| crystal | symmetry | case | method | remark | log10 of the vacancy-to-host-atom ratio at which half of the helium is trapped at 100 °C | log10 of the vacancy-to-host-atom ratio at which half of the helium is trapped at 400 °C | log10 of the vacancy-to-host-atom ratio at which half of the helium is trapped at 800 °C |
|---|---|---|---|---|---|---|---|
| TiSi2 | Fddd | He trapped at a vacancy of Ti | RPBE on rescaled r²SCAN geometries | not checked against measurements | -36.7 | -20.2 | -12.5 |